First-principles data

P substituting for O (P_O) (site 6 of 8) in triclinic silicon(IV) oxide [No. 1] (1 in 16) was studied in HSE06@PBE, where its calculated gap between filled and empty levels equals 2.766 eV, its net spin moment of the cell equals 1 μB and its largest spin moment on one atom equals 0.315 μB. The (001) face of K2NiF4-type barium orthoplumbate (6.6 Å film) was studied in HSE06@PBE (remark: doubtful: the step to a band edge, which was taken from another method's bands, may not hold here), where its ionization energy equals 4.7 eV. Within DFT-PBE, the (010) surface of marcasite-type RuTe2 [Pnnm] (6.4 Å film) is found to have an electron affinity of 4.6 eV. Within PET-OMat-S (machine-learned potential), tetragonal Ag₂LiZn [No. 123] is found to have a volume of 16 Å³/atom. A film with its surfaces parallel to the (001) planes of HfPdSi (about 11 Å thick, with Pb for the outermost Si) was studied in DFT-PBEsol, where its work function equals 4.0 eV. Within SevenNet-0+D3(BJ) (machine-learned potential), a 2D slab of monoclinic Bi₂Sb₄Se₂Te₇ [No. 8] (1 layer) is found to have a formation energy of -0.1 eV/atom. Within DFT-PBEsol, Au4Pb2P3Sb [Cm] is found to have a mean distance from P to its 4 nearest neighbours of 2.316 Å. Within PET-OMAD-S (machine-learned potential), the (010) face of monoclinic Pb₂Bi₂Te₅ [No. 8] (6.3 Å film) is found to have a surface energy of 0.1 J/m2. Within DFT-HSE06, monoclinic ScYAlN₃ [No. 9] is found to have a calculated band gap of 3.4 eV. Within vdW-DF-C09, a sheet of NbWS3Se [C2/m] (2 layers) is found to have a work function of 6.0 eV. A 2D slab of Sn₂ZrPtS₄Se₄ was studied in DFT-r2SCAN, where its ionization energy equals 6.3 eV. A film with its surfaces parallel to the (110) planes of mercury(II) sulfide (about 12 Å thick) was studied in WC, where its calculated smallest direct gap equals 0.456 eV. Within PET-OMat-S+D3(BJ) (machine-learned potential), a neutral Se vacancy in Mo2S3Se [P3m1] (24-atom cell, from the pure elements) is found to have a formation energy of 2.9 eV. Within DFT-HSE06, BeBrCl [Ima2] is found to have a calculated band gap of 7.0 eV. rhombohedral Co₂PdNi [No. 166] was studied in EAM (force field), where its volume equals 12 Å³/atom. Ag substituting for Pt (Ag_Pt) (next to 2 Co, 2 Pt and 6 Si) in monoclinic CoPt₂NiSi₄ [No. 6] (under +0.5% of biaxial strain in the (001) plane (on the ordered crystal's own axes), 25% Ag) was studied in SCAN, where its density of states within about 0.4 eV of the Fermi level equals 0.283 states/eV per atom.